With WC, we obtain for indium on the germanium site (7-fold site) in NaGe5 (P-42_1m) (10% In) (remark: doubtful) a density of states within about 0.4 eV of the Fermi energy of 0.236 states/eV per atom.
With HSE06@PBE, we obtain for a 2D slab of Sn2HfS5Se (Cm) (2 layers) (remark: doubtful) an electron affinity χ of 5.4 eV.
Calculations on a (11-20) slab of In3PSb2 (P3m1) (6.8 Å film) with PBE yield a nearest-neighbor distance averaged over all atoms of 2.719 Å, a film thickness measured between the outermost atomic centers of 5.293 Å and a minimum nearest-neighbour distance of 2.549 Å.
With SevenNet-l3i5 (machine-learned potential), we obtain for a (0 1 0) slab of ordered In0.25Ga0.75P0.5As0.5 (Cm) (8.0 Å film) a surface energy per unit area of 0.6 J m⁻².
With PBE, we obtain for the (10-10) surface of SiPb (P63mc) (15.3 Å film) a density of states within about 0.2 eV of the Fermi energy of 0.109 states/eV per atom.
With vdW-DF-C09, we obtain for δ-Al3Ni2 (P-3m1) (remark: doubtful: it includes the strain energy of another functional's geometry) an E_form of -0.6 eV/atom. Experiment gives Al3Ni2 (P-3m1) a formation enthalpy of -67.5 kcal/mol (298 K).
Calculations on a (10-10) slab of Al2YN3 (P-3m1) (8.1 Å film) with r2SCAN yield a work function Φ of 4.0 eV.
With PBE, we obtain for lead on the bismuth site in BiPd (P6_3/mmc) (1 in 16) a density of states within about 0.4 eV of the Fermi energy of 0.513 states/eV per atom.
With SevenNet-0 (machine-learned potential), we obtain for a neutral nitrogen vacancy (site 2 of 4) in Zr3Hf2CN4 (Cm) (30-atom cell, from the pure elements) a defect formation enthalpy ΔH_f of 3.6 eV.
Calculations on bcc metallic lithium with PBE yield a length of lattice vector a of 3.437 Å. Experimentally, it has a = 3.5 Å (bcc, 298 K).
With PBE, we obtain for a (1 1 0) slab of Al2RhCo (P4/mmm) (6.2 Å film) a nearest-neighbor distance averaged over all atoms of 2.488 Å, a film thickness measured between the outermost atomic centers of 4.251 Å and a minimum nearest-neighbour distance of 2.417 Å.
With r2SCAN, we obtain for a (0 1 0) slab of zinc tungsten oxide (P2/c) (11.4 Å film) an ionization potential of 7.5 eV.
Calculations on a 2D slab of Zr3TeS5 with PBE yield an ionization potential of 5.8 eV.
With PBE, we obtain for the (001) surface of NiCu4 (C2/m) (5.4 Å film) a work function Φ of 4.5 eV.
Calculations on a sheet of Sn2SSe3 (Cm) (2 layers) with TPSS (remark: doubtful) yield an electron affinity χ of 5.2 eV.
Calculations on the (001) surface of Al2Cu (Immm) (4.1 Å film) with r²SCAN+D3(BJ) yield a density of states within about 0.2 eV of the Fermi energy of 0.337 states/eV per atom.
Calculations on RuFeBiTiO6 (R3) with revPBE (remark: doubtful: it includes the strain energy of another functional's geometry) yield a mixing enthalpy with respect to R3 TiBiRu2O6 and R3 TiBiFe2O6 of -10.67 meV atom⁻¹.
With r²SCAN+rVV10, we obtain for a neutral sulfur vacancy (site 2 of 6) in HgCd5S6 (P3m1) (36-atom cell, from the pure elements) (remark: doubtful: it includes the strain energy of another functional's geometry) a defect formation enthalpy ΔH_f of 3.0 eV.
With PBEsol, we obtain for a neutral Li interstitial in ZrTe2 (P-3m1) (27-atom cell, Zr-rich) (remark: doubtful: it includes the strain energy of another functional's geometry) a defect formation enthalpy ΔH_f of -1.3 eV.
Calculations on a neutral nitrogen vacancy in ZnCa2N2 (I4/mmm) (25-atom cell) with PBEsol yield an average outward relaxation of the first-neighbor shell around the defect of -0.021 Å and a maximum atomic displacement in the host lattice of 0.164 Å.
With PBE, we obtain for a neutral iron vacancy (next to 8 Fe and 4 Ni) in Ni2Fe3 (C2/m) (30-atom cell, Ni-rich) a defect formation enthalpy ΔH_f of 1.7 eV.
With PET-MAD-S 1.6 (machine-learned potential), we obtain for ordered Hf0.25Ti0.75O2 (Amm2) a V/N of 11 Å³ per atom.
With PET-OMat-S+D3(BJ) (machine-learned potential), we obtain for Ti substituting for Sb (site 2 of 3) in BiSb3Te6 (Cm) (1 in 9) a substitution energy of -1.1 eV.
Calculations on a (1 0 0) slab of Au5Li2 (C2/m) (9.4 Å film) with PBEsol yield a nearest-neighbor distance averaged over all atoms of 2.721 Å, a film thickness measured between the outermost atomic centers of 8.259 Å and a minimum nearest-neighbour distance of 2.676 Å.